Calculated properties

formula & space group & system & method & remark & result \\
\hline
CrIr$_{2}$Zn(110) & P4/mmm & 7.7 Å film & vdW-DF-cx & - & DOS near E$_{F}$ (about ±0.2 eV) 0.745 states/eV per atom \\
Ta$_{2}$Co$_{3}$Au$_{2}$ & R-3m & - & BEEF-vdW & - & DOS near E$_{F}$ (about ±0.2 eV) 0.791 states/eV per atom \\
CaFeSn$_{3}$(100) & I4mm & 7.1 Å film & HSE06 & doubtful & DOS near E$_{F}$ (about ±0.2 eV) 0.323 states/eV per atom; spin polarisation in the vicinity of the Fermi level 10.98 % \\
Fe$_{4}$Zn$_{3}$ & - & thin (001)-oriented layer, about 10 Å thick ({100} on the underlying cubic axes), with Ag for the outermost Zn & HSE06 & - & DOS near E$_{F}$ (about ±0.2 eV) 0.374 states/eV per atom; spin polarisation in the vicinity of the Fermi level -35.69 %; largest on-site spin moment 3.097 μ_B \\
Mo$_{8}$Ru & I4/mmm & - & WC & - & DOS near E$_{F}$ (about ±0.2 eV) 0.963 states/eV per atom \\
CoPt$_{2}$Ge$_{4}$(010) & C2/m & 8.3 Å film & PBEsol & - & DOS near E$_{F}$ (about ±0.2 eV) 0.541 states/eV per atom \\
ScRhCuAl & F-43m & - & SG4 & - & DOS near E$_{F}$ (about ±0.2 eV) 0.564 states/eV per atom; ⟨v$_{F}$⟩ 5.292 10⁵ m/s \\
ordered Ta$_{0.8}$Nb$_{0.2}$(001) & I4/m & 9.8 Å film & HSE06 & - & DOS near E$_{F}$ (about ±0.2 eV) 0.623 states/eV per atom \\
MgScAu$_{2}$ & - & thin (110)-oriented layer, about 9 Å thick, with Cu for the outermost Au & HSE06 & - & DOS near E$_{F}$ (about ±0.2 eV) 0.430 states/eV per atom \\
Pt7Ni4 & P-1 & (100) surface, 9.1 Å film & PBEsol & - & DOS near E$_{F}$ (about ±0.2 eV) 1.627 states/eV per atom; spin polarisation in the vicinity of the Fermi level -39.06 %; largest on-site spin moment 0.823 μ_B \\
Mg$_{3}$La & - & thin (0001)-oriented layer, about 8 Å thick, with Sc for the outermost La & SCAN+rVV10 & doubtful & DOS near E$_{F}$ (about ±0.2 eV) 1.001 states/eV per atom \\
ZrAuIn & P63/mmc & (11-20) surface, 4.8 Å film & BLYP & - & DOS near E$_{F}$ (about ±0.2 eV) 1.085 states/eV per atom \\
LaSc$_{2}$Ni(110) & P4/mmm & 6.9 Å film & PBEsol & - & DOS near E$_{F}$ (about ±0.2 eV) 1.708 states/eV per atom \\
MnNi2Al3 & - & (110) film, about 8 Å thick, with In for the outermost Al & PBEsol & - & DOS near E$_{F}$ (about ±0.2 eV) 0.504 states/eV per atom; spin polarisation in the vicinity of the Fermi level -3.31 %; largest on-site spin moment 2.765 μ_B \\
TiNb$_{4}$(001) & C2/m & 8.3 Å film & r²SCAN+D3(BJ)-ATM & - & DOS near E$_{F}$ (about ±0.2 eV) 1.401 states/eV per atom \\
NbW$_{5}$Mo$_{4}$(110) & P4/mmm & 6.7 Å film & r²SCAN+SOC & - & DOS near E$_{F}$ (about ±0.2 eV) 0.888 states/eV per atom \\
BaAg2Bi2 & P4/nmm & (100) surface, 9.9 Å film & r²SCAN+SOC & - & DOS near E$_{F}$ (about ±0.2 eV) 0.397 states/eV per atom \\
Fe$_{3}$Co$_{2}$(001) & I4/mmm & 7.0 Å film & r²SCAN+SOC & - & DOS near E$_{F}$ (about ±0.2 eV) 0.903 states/eV per atom; largest on-site spin moment 3.204 μ_B; largest absolute orbital contribution to an atom's magnetic moment 0.090 μ_B \\
CoPdNi$_{2}$(11-20) & P3m1 & 7.7 Å film & r2SCAN & - & DOS near E$_{F}$ (about ±0.2 eV) 0.854 states/eV per atom; spin polarisation in the vicinity of the Fermi level -66.82 %; largest on-site spin moment 2.218 μ_B \\
SrRh2B2 & Fddd & (010) surface, 9.3 Å film & vdW-DF3-opt1 & - & DOS near E$_{F}$ (about ±0.2 eV) 0.460 states/eV per atom \\
Hf4GaSnN2 & P-6m2 & (11-20) surface, 8.0 Å film & r²SCAN+SOC & - & DOS near E$_{F}$ (about ±0.2 eV) 0.393 states/eV per atom \\
TiCoAgAl(110) & P4mm & 16.1 Å film & HSE12s & - & DOS near E$_{F}$ (about ±0.2 eV) 0.475 states/eV per atom \\
La$_{4}$Ag$_{3}$Cu(110) & P4/mmm & 13.1 Å film & vdW-DF-C09 & doubtful & DOS near E$_{F}$ (about ±0.2 eV) 1.117 states/eV per atom \\
Sc3C & R-3m & (11-20) surface, 4.9 Å film & PBEsol & - & DOS near E$_{F}$ (about ±0.2 eV) 1.401 states/eV per atom \\
Ag$_{4}$Cu(001) & Cmcm & 4.0 Å film & PBEsol & doubtful: the k-mesh, or the interpolation on it, may be too coarse & DOS near E$_{F}$ (about ±0.2 eV) 0.376 states/eV per atom \\
La2Sc & - & (110) film, about 10 Å thick, with Y for the outermost La & HSE06 & - & DOS near E$_{F}$ (about ±0.2 eV) 1.337 states/eV per atom \\
Pt$_{3}$In$_{8}$Ga(111) & Pm-3m & 3.7 Å film & rev-vdW-DF2 & doubtful & DOS near E$_{F}$ (about ±0.2 eV) 0.617 states/eV per atom \\
MgCuAs & P3m1 & - & r2SCAN & - & DOS near E$_{F}$ (about ±0.2 eV) 0.095 states/eV per atom \\
Mg6Pd2Zn & P-3m1 & (11-20) surface, 6.9 Å film & HISS & - & DOS near E$_{F}$ (about ±0.2 eV) 0.376 states/eV per atom \\
RuRhPt$_{2}$Al$_{4}$(110) & P4mm & 10.9 Å film & mBEEF & - & DOS near E$_{F}$ (about ±0.2 eV) 0.317 states/eV per atom \\
Sc$_{2}$ZrO(100) & Cmmm & 4.8 Å film & MVS & - & DOS near E$_{F}$ (about ±0.2 eV) 1.150 states/eV per atom \\
Rh$_{8}$In & I4/mmm & - & PBEsol & - & DOS near E$_{F}$ (about ±0.2 eV) 1.593 states/eV per atom; VRH shear modulus G 121.7 GPa; Young's modulus E in the Hill approximation 315.1 GPa; elastic tensor component C$_{11}$ 428.7 GPa; elastic tensor component C$_{12}$ 148.0 GPa; elastic tensor component C$_{13}$ 188.4 GPa \\